DFT results

Within DFT (PBEsol), the neutral vacancy in diamond cubic Si (space group Fd-3m, no. 227) (32-atom cell) is found to have a calculated HOMO-LUMO gap of 0.000 eV.
P at the Se position in a sheet of SSeSi (1 in 12) was studied in PBE+D3(BJ) (remark: doubtful: it includes the strain energy of another functional's geometry), where its energy of substitution equals 1.6 eV.